Simulation summary

PdAuBi4Sb4 (C222) was studied in LAK, where its density of electronic states g(E) within roughly 0.2 eV on either side of the Fermi level equals 0.501 states/eV per atom.
Within PBE+U, Hg2Ni2OF6 (Fd-3m) is found to have a largest atomic spin magnetic moment of 1.840 μ_B.
Within MACE-MPA-0 (machine-learned potential), cubic PaSmBa<sub>2</sub>O<sub>6</sub> (Fm-3m, #225) is found to have a bulk elastic modulus of 117 GPa.
Within PET-OMAD-S (machine-learned potential), B1-MoN (Fm-3m) is found to have a relative energy E<sub>rel</sub> vs. the NiAs-type polymorph of 394.3 meV per atom.